With r2SCAN, we obtain for LiSr2AlSi2 (Ibam, No. 72) a formation enthalpy of -0.49 eV per atom. With r2SCAN, we obtain for Mg4NiPd (P4/mmm, No. 123) an elastic stiffness constant C11 of 107 GPa, an elastic stiffness constant C12 of 56.3 GPa, an elastic stiffness constant C13 of 52.8 GPa, an elastic stiffness constant C33 of 64.5 GPa, an elastic stiffness constant C44 of 60.8 GPa and an elastic stiffness constant C66 of 50.2 GPa.